According to r²SCAN+rVV10, C5H2F2N2O3 in P21/c has a m_h* normal to the bc plane of 4.0 mₑ, a hole effective mass along the b axis of 4.0 mₑ and a hole effective mass along the c axis of 7.5 mₑ.
At the r2SCAN meta-GGA level, CaAu4Ga4 in P42/nmc shows a formation enthalpy of -0.38 eV per atom.
At the r2SCAN meta-GGA level, MgZrPd2Zn2 intermetallic in P-3m1 shows a real permittivity ε′ at 633 nm of -4.1 and an imaginary dielectric function ε_2(633 nm) of 13.
At the r²SCAN+rVV10 level, C6H14O6 in P21 shows an elastic stiffness C44 of 8.9 GPa, an elastic stiffness C55 of 3.8 GPa, an elastic stiffness C66 of 13.7 GPa, an elastic stiffness C15 of 1.8 GPa, an elastic stiffness C25 of 0.8 GPa and an elastic stiffness C35 of 0.3 GPa.
According to r2SCAN meta-GGA, Ce2PoO2 in I4/mmm has an average Ce Bader charge of 1.96 e, an average Po Bader charge of -1.24 e and an average O Bader charge of -1.34 e.
According to r2SCAN meta-GGA, La2Ni3PdSi4 in P-4m2 has a number of electrons in occupied 5d states per La atom of 2.4, a mean energy of the filled lanthanum 5d states measured from the Fermi level of -2.84 eV, a number of electrons in occupied 4f states per La atom of 0.2, a mean energy of the filled lanthanum 4f states measured from the Fermi level of -2.05 eV, a number of electrons in occupied 3d states per Ni atom of 8.8 and a mean energy of the filled nickel 3d states measured from the Fermi level of -2.15 eV.
At the r²SCAN+rVV10 level, rubidium silver cadmium chloride (RbAgCdCl4) in P21/m shows a conduction-band effective mass at 7° from [10−1] of 0.49 mₑ and an electron mass transverse to that direction of 0.45 mₑ.
At the r²SCAN+rVV10 level, thallium lead uranium selenide (Tl2PbUSe4) in P2/m shows a hole effective mass along the b axis of 0.69 mₑ, an effective hole mass m_h parallel to [101] of 9.9 mₑ and an effective mass of holes in a direction inclined at 5° to [10−1] of 48 mₑ.
According to r²SCAN+rVV10 shifted to the HSE06 gap, sodium yttrium uranium selenide (Na3Y2USe6) in C2/m has a long-wavelength index of refraction of 2.49, an optical dielectric constant of 6.22, an index of refraction at 589 nm of 2.17, a Δn (long-wavelength limit) of 0.299, a Δn(589 nm) of 0.156 and an E_onset (direct absorption, α = 1/μm) of 1.16 eV.
At the HSE06 hybrid DFT level, Cs2NaPbP2 in Ibam shows a computed electronic band gap of 0.00 eV.
At the r²SCAN+rVV10 level, gold bismuth antimonide (AuBi2Sb2) in C2/m shows a R at λ = 450 nm of 88 %, a R at λ = 550 nm of 89 %, a R at λ = 633 nm of 90 % and a R at λ = 650 nm of 90 %.
At the r2SCAN meta-GGA level, MgHfCoPt in F-43m shows a N_5d(E_F) of Hf in states/(eV·Hf atom) of 0.48, a N_3d(E_F) of Co in states/(eV·Co atom) of 0.18 and a N_5d(E_F) of Pt in states/(eV·Pt atom) of 0.13.
At the r2SCAN meta-GGA level, La2Ag3Zn4Al intermetallic in P-4m2 shows an unsigned quadrupole coupling constant (QCC) of Al of 6.09 MHz and a highest NQR transition frequency for Al of 1.83 MHz.
According to r²SCAN shifted to the HSE06 gap with spin–orbit coupling, rubidium lead indium chloride (RbPbInCl4) in I4mm has a computed E_onset − E_g of 0.00 eV, an E_onset (direct absorption, α = 10/μm) of 3.71 eV, a 589 nm absorption coefficient due to k-conserving transitions of 0.00 per μm and an ideal solar conversion efficiency of a 0.5 micron thick PV cell without phonon-assisted absorption of 12.8 %.
According to r2SCAN meta-GGA, cerium thorium oxide (CeTh4O10) in R-3m has a number of electrons in occupied 5d states per Ce atom of 1.3, a centre of gravity of the occupied Ce 5d states with respect to the top of the valence band of -2.38 eV, a number of electrons in occupied 4f states per Ce atom of 0.9, a centre of gravity of the occupied Ce 4f states with respect to the top of the valence band of -0.92 eV, a number of electrons in occupied 6d states per Th atom of 1.3 and a centre of gravity of the occupied Th 6d states with respect to the top of the valence band of -2.53 eV.
According to r2SCAN meta-GGA, calcium iron phosphide (CaFe2P2) in I4/mmm has a number of electrons in occupied 3d states per Fe atom of 6.9, a mean energy of the filled iron 3d states measured from the Fermi level of -2.62 eV, a number of electrons in occupied 3p states per P atom of 4.1 and a mean energy of the filled phosphorus 3p states measured from the Fermi level of -4.15 eV.
At the r2SCAN meta-GGA level, WNi2Rh2 in C2/m shows a saturation magnetization of 0.21 T and a spin polarisation at the Fermi level of -45 %.
According to r2SCAN meta-GGA, Ca2Ni2Ir intermetallic in C2/c has a CIE L* of 76, an a* value of 1, a b* coordinate in CIELAB colour space of 2 and a chroma C* of 3.
At the r2SCAN meta-GGA level, sodium barium indium fluoride (Na2BaInF8) in P2/m shows an energy above the hull (EAH) of 86 meV atom⁻¹, a cohesive energy of the solid of 4.06 eV per atom and a ρ of 3.88 g/cc.
At the r²SCAN+rVV10 shifted to the HSE06 gap level, grumiplucite (Bi2HgS4) shows a long-wavelength index of refraction of 3.17, an optical dielectric constant of 10.1, an index of refraction at 589 nm of 3.69, a Δn (long-wavelength limit) of 0.112, a Δn(589 nm) of 0.144 and an E_onset (direct absorption, α = 1/μm) of 2.21 eV.
According to r2SCAN meta-GGA, HfFe6Ga6 in Immm has a total DOS at the Fermi energy calculated with SOC of 0.38 per eV per atom.
At the r²SCAN+rVV10 level, NiPtTe2 in R3m shows a λ at the reflectance dip of 420 nm and a reflectance at the dip of 40 %.
According to r²SCAN+U, Y2FeAlO6 in P21/c has an average Bader volume of Y of 11.9 Å³, an average Bader volume of Fe of 7.3 Å³, an average Bader volume of Al of 3.2 Å³ and an average Bader volume of O of 12.3 Å³.
According to r²SCAN+U+rVV10, C10H26Cu3N4O20 in P-1 has a volume of 8.9 Å³/atom.
According to r²SCAN+rVV10, thallium zinc bromide (Tl3ZnBr5) in I4/mcm has a hole effective mass in the ab plane of 1.2 mₑ and a hole effective mass along the c axis of 10 mₑ.
At the r2SCAN meta-GGA level, Ta4GeC2 in Cmcm shows a number of electrons in occupied 5d states per Ta atom of 3.9, a mean energy of the filled tantalum 5d states measured from the Fermi level of -3.76 eV, a number of electrons in occupied 4s states per Ge atom of 1.3, a mean energy of the filled germanium 4s states measured from the Fermi level of -10.44 eV, a number of electrons in occupied 4p states per Ge atom of 3.0 and a mean energy of the filled germanium 4p states measured from the Fermi level of -4.45 eV.
According to r²SCAN shifted to the HSE06 gap, gold indium plutonium oxide (AuIn2PuO8) in C2/m has a 589 nm refractive index along an indicatrix axis inclined at 12° to a of 2.29, a n(589 nm) at 19° from c of 2.56 and a n_b(589 nm) of 2.71.
According to r²SCAN+rVV10, AgPb(BF4)F2 in P1 has an average Bader volume of Ag of 19.6 Å³, an average Bader volume of Pb of 21.5 Å³, an average Bader volume of B of 1.0 Å³ and an average Bader volume of F of 14.3 Å³.
At the r²SCAN+rVV10 level, TaHI6 in P-1 shows a formation enthalpy of -0.37 eV per atom.
According to r2SCAN meta-GGA, niobium nickel palladium antimonide (Nb8Ni2PdSb4) in I-42m has a volume-normalized absorption cross section of a small nanosphere in water (400–700 nm) of 12 μm²/μm³ and a volume-normalized absorption cross section of a small nanosphere in water (700–1350 nm) of 4.4 μm²/μm³.
According to r2SCAN meta-GGA, Li2IrPtCd2In2 in P-4m2 has a computed energy gap including spin-orbit interaction of 0.00 eV.
At the r2SCAN meta-GGA level, zirconium germanide (Zr5Ge4) in Pnma shows a closest Ge–Ge contact distance of 2.62 Å and a distance between the nearest zirconium and germanium atoms of 2.67 Å.